Calculated properties

crystal  symmetry  system  functional  result
Cr₇Mo(101̄4) slab  No. 166  -  DFT-r2SCAN  surface energy 2.89 J/m²
Zr₂Sr₃O₇  No. 42  -  DFT-HSE06  magnetic moment 0.00 μB per atom
tetragonal trirutile Ta₂CrO₆  -  -  DFT-HSE06  theoretical least direct gap 1.23 eV; theoretical band gap with spin-orbit coupling 1.03 eV
AgSrTeF  No. 129  -  r2SCAN+rVV10  shear modulus 25 GPa; Young's modulus 64 GPa
Y₂P₄O₁₃  No. 20  -  DFT-r2SCAN  electronic permittivity by r2SCAN 2.64
Sc₄N₃  No. 166  -  DFT-r2SCAN  density 3.94 g/cm³; energy above competing phases 12 meV/atom; cohesive energy 6.23 eV/atom; states at Fermi level 0.25 per eV per atom
GaAuPd₂  No. 123  -  r2SCAN+rVV10  volume 15.0 Å³ per atom
Ti3RuO8  Immm  -  DFT-r2SCAN  formation energy -2.75 eV per atom
GaCu₂BSe₄  No. 82  -  r2SCAN+rVV10  shear modulus 40 GPa; Young's modulus 104 GPa
Al₂Mg₂Po₅  No. 164  -  r2SCAN+rVV10  formation energy -0.45 eV per atom
In₂LiPSe₂  No. 9  -  DFT-HSE06  theoretical least direct gap 1.96 eV; density 4.49 g/cm³
La2MoO6  I-42m  (103) surface  DFT-r2SCAN  surface energy 0.56 J/m²